With PBE+D3(BJ), we obtain for a two-dimensional crystal of ordered GaSe₀.₅S₀.₅ (space group P3̄m1, trigonal) (2 layers thick) an IP of 5.8 eV. As measured, MgSiO3 (enstatite, Pbca) has a Poisson's ratio of 0.22 and a Debye temperature of 734 K (298 K, from elastic constants). As measured, MgSiO3 (perovskite, Pnma) has a longitudinal speed of sound of 10.94 km/s (298 K) and a transverse speed of sound of 6.53 km/s (298 K). Calculations on LiNbO3-type magnesium metasilicate with rigid-ion Morse (force field) yield a c44 of 77.34 GPa, an isotropic Poisson ratio (VRH) of 0.305, a longitudinal sound velocity v_l (polycrystalline) of 9.423 km/s, a v_t (polycrystal) of 4.991 km/s and a Θ_D (elastic) of 801.5 K.